[DFT (r2SCAN)] Nd5Co7BH9 (P4/nmm): energy of formation = -0.47 eV/atom
[DFT (r2SCAN)] rhombohedral BaGe2NbN5 (R3m): energy of formation = -0.68 eV/atom
[DFT (r2SCAN)] Ru4C (P-3m1): energy of formation = 0.08 eV/atom
[DFT (r2SCAN)] hexagonal La3Co14Ir (P-62m): energy of formation = 0.01 eV/atom
[DFT (r2SCAN)] tetragonal MnAl2Sn (P4/nmm): energy of formation = -0.14 eV/atom
[DFT (r2SCAN)] hexagonal CaNiPd4 (P-6m2): energy of formation = -0.29 eV/atom
[DFT (LDA)] rhombohedral Y2Mn3Ni (R-3m): energy of formation = 0.00 eV/atom
[r²SCAN+rVV10] triclinic Ru2VO7 (P-1): energy of formation = -1.59 eV/atom
[DFT (r2SCAN)] monoclinic PtInSi2 (P21/m): energy of formation = -0.35 eV/atom
[DFT (r2SCAN)] Th4Mn2Ni8Be3Si3As4N4 (I4/mmm): energy of formation = -0.99 eV/atom
[r²SCAN+rVV10] β-tricadmium tellurate: energy of formation = -1.32 eV/atom
[r²SCAN+U] triclinic Ga2MoO6 (P-1): energy of formation = -2.00 eV/atom